We ran GGA-PBEsol on TaMo2CN2 (space group Cm) and found that its incompressibility is 369 GPa. We ran LDA on FeCo2Ga (space group Fm-3m) (+2.4% biaxial strain in the (001) plane, other dimensions held) and found that its density of electronic states g(E) within roughly 0.2 eV on either side of the Fermi level is 0.406 states/eV per atom, its mean magnitude of the group velocity on the Fermi surface is 4.699 10⁵ m/s, its spin polarization near the Fermi level is 10.02 % and its largest atomic spin magnetic moment is 2.911 μB.